At the r2SCAN+rVV10 level, Ga2Al7As9 [P6_3cm] shows a calculated band gap E_g of 1.84 eV.